DFT results

1. Ir3Si2 in No. 164: GGA-PBEsol ΔEf -0.65 eV per atom